According to r2SCAN+rVV10, tetragonal Rh₂InSi (No. 123) (face: (0 0 1), rich: In) has a minimum surface energy among (001) terminations at the In-rich end of the chemical potential range of 1.19 J m-2 and a WF of the (001) termination with the lowest surface energy at the In-rich chemical potential limit of 4.56 eV.